crystal  space group  theory  lowest optical-branch frequency at the BZ center (negative for an imaginary mode) [cm⁻¹]  lattice thermal conductivity (κxx + κyy + κzz)/3 at 300 K [W m⁻¹ K⁻¹]  lattice thermal conductivity perpendicular to the c axis at 300 K [W m⁻¹ K⁻¹]  lattice thermal conductivity parallel to c (300 K) [W m⁻¹ K⁻¹]  lattice thermal conductivity (κxx + κyy + κzz)/3 at 300 K with one isotope per element [W m⁻¹ K⁻¹]
Cd₆ZnS₇  #160  r2SCAN  22.85  7.668  7.726  7.551  7.934